DFT results

When a free-standing 1.36 nm diameter [100] nanowire of titanium disilicide (space group Cmcm) (36 atoms per repeat, as Ti12Si24) is calculated with RPBE on rescaled r2SCAN geometries (remark: this method missed its lab check on elements' work functions), the work function is 4.52 eV.